Q: What does r2SCAN+rVV10 give for one Xe atom in methyl-terminated OSG (SiCOH) with Me/Si = 1.0 (Si₂₂C₂₂O₃₃H₆₆ cell) (most stable site in a single supercell, center 2.01 Å from the nearest unperturbed host atom, shortest guest–host distance d(Xe–H) = 2.94 Å, static) (remark: the glass is a bond-switching model)?
A: The Bader atomic charge Q(Xe) is 0.03 e, the largest atomic displacement u_max (glass atoms only) is 1.24 Å and the strain energy of the glass network is 0.17 eV.

Task: estimate the r2SCAN+rVV10 result for one Xe atom in low-density a-SiO₂ (most stable site in a single supercell, center 3.7 Å from the nearest unperturbed host atom, shortest guest–host distance d(Xe–O) = 3.71 Å, static) (remark: the glass is a bond-switching model).
Answer: Bader atomic charge Q(Xe) 0.02 e, largest atomic displacement u_max (glass atoms only) 0.04 Å and strain energy of the glass network 0.00 eV